Simulation summary

When Cs₂SeI₄ [I4/mmm] is calculated with LAK, the heat of formation is -1.16 eV/atom.
When Mg₄LaAl₃ intermetallic [P4/mmm] is calculated with HSE06, the heat of formation is -0.16 eV/atom.
When the titanium nickel boride TiNi₂B₂ [I4/mmm] is calculated with RPA@r2SCAN, the heat of formation is -0.53 eV/atom.
We ran r2SCAN-L on the scandium zirconium silicide ScZrSi₄ [F4̄3m] and found that its heat of formation is -0.13 eV/atom.
We ran r²SCAN on MgCd3Se4 [P-43m] and found that its heat of formation is -0.93 eV/atom.
When ordered NbSe₁.₇₅S₀.₂₅ [P3m1] is calculated with r2SCAN+D3(BJ), the heat of formation is -0.99 eV/atom.
We ran r²SCAN on CsBrF₆ (cesium hexafluorobromate(V)) [R3̄m] and found that its heat of formation is -1.60 eV/atom.
When CdTi intermetallic [P6̄m2] is calculated with HSE06 (remark: doubtful: it includes the strain energy of another functional's geometry), the heat of formation is 0.02 eV/atom.
When Hf₄CN₂ [I4̄m2] is calculated with r2SCAN+D3(BJ)-ATM+SOC, the heat of formation is -1.44 eV/atom.
When CdSiBr₆ [R3̄] is calculated with HSE06 (remark: doubtful: it includes the strain energy of another functional's geometry), the heat of formation is -0.72 eV/atom.
When Ga2Al2BSb5 [R3m] is calculated with PBEsol, the heat of formation is 0.09 eV/atom.
We ran LDA on Cs2BrClF4 [P2/m] and found that its heat of formation is -1.99 eV/atom.
We ran PBEsol on PbGe9 [R3m] and found that its heat of formation is 0.09 eV/atom.
When wurtzite mercury(II) selenide is calculated with HSE06 (remark: doubtful: it includes the strain energy of another functional's geometry), the heat of formation is -0.30 eV/atom. Experimentally, HgSe (sphalerite, F-43m) has a formation enthalpy of -0.30789 eV/atom (298 K).
We ran HSE06 on LaLu3Se4F4 [Imm2] and found that its heat of formation is -3.03 eV/atom.
When YScW₁₀ intermetallic [C2/m] is calculated with r²SCAN, the heat of formation is 0.24 eV/atom.
We ran HSE06 on ordered SnSe₀.₈Te₀.₂ [R3̄m] and found that its heat of formation is -0.37 eV/atom.
When the molybdenum iridium germanide MoIrGe [Imma] is calculated with BEEF-vdW, the heat of formation is -0.05 eV/atom.
We ran r²SCAN on the lead silicide PbSi₃ [C2/m] and found that its heat of formation is 0.28 eV/atom.
We ran LDA on CaRhCoP2 [I-4m2] (remark: doubtful: it includes the strain energy of another functional's geometry) and found that its heat of formation is -0.99 eV/atom.
When Li5Ag3 [Cmmm] is calculated with PBEsol, the heat of formation is -0.16 eV/atom.
When Rb3AlH6 [Fm-3m] is calculated with WC, the heat of formation is -0.22 eV/atom.
When YCu₂Zn₃ intermetallic [P6/mmm] is calculated with HSE06, the heat of formation is -0.33 eV/atom.
When C15 Pt₂La is calculated with MACE-MPA-0 (machine-learned potential), the heat of formation is -1.09 eV/atom.
We ran HSE06 on MnFrBr₂Cl [Cmcm] (remark: not the ground state) and found that its heat of formation is -1.71 eV/atom.
We ran PBEsol on Al3InTe4 [Pm-3m] and found that its heat of formation is -0.22 eV/atom.
We ran rev-vdW-DF2 on K2Pt3Se4 [Fmmm] and found that its heat of formation is -0.59 eV/atom.
When Sc2MoSi5 [I4mm] is calculated with PET-OMat-S (machine-learned potential), the heat of formation is -0.26 eV/atom.
We ran HSE06 on SnPbSeTe [C2/m] and found that its heat of formation is -0.42 eV/atom.
We ran HSE06 on Ti₂NbAl₅ intermetallic [Pmmm] and found that its heat of formation is -0.46 eV/atom.
When AgYSn₂ intermetallic [P4/mmm] is calculated with PET-MAD-S 1.6 (machine-learned potential), the heat of formation is -0.47 eV/atom.
We ran LDA on CdSbS₂Br [C2/m] and found that its heat of formation is -0.67 eV/atom.